Computed values

With MVS, we obtain for Sc substituting for Ta (site 1 of 4) in Ta5Nb2MoC8 (space group C2/m) (1 in 10) a density of electronic states g(E) within roughly 0.4 eV on either side of the Fermi level of 0.306 states/eV per atom. Calculations on Ba₂CaAu₃Sn₄ (space group P4̄m2) with r²SCAN yield a density of electronic states g(E) within roughly 0.4 eV on either side of the Fermi level of 0.473 states/eV per atom. With GGA-PBEsol, we obtain for Ba₃Sr₂Al₅Sn (space group P6̄m2) (remark: doubtful) a density of electronic states g(E) within roughly 0.4 eV on either side of the Fermi level of 0.492 states/eV per atom. Calculations on PtZn3 (space group Pm-3m) with GGA-PBEsol yield a density of electronic states g(E) within roughly 0.4 eV on either side of the Fermi level of 0.293 states/eV per atom.